Calculated properties

compound, space group, system, method, absorption coefficient at 589 nm [per μm], limiting solar efficiency of a film 500 nm thick [%], electronic permittivity by independent particles
Cl3O3Ta2, "Pmmm, no. 47", "gap: G0W0, wavelength: 589, thickness: 500", r2SCAN with independent particles and G0W0's gap, 0.00, 3.3, 3.43
Mg6NbO8, "Pmma, no. 51", "gap: G0W0, wavelength: 589, thickness: 500", r2SCAN with independent particles and G0W0's gap, 0.00, 3.4, 3.41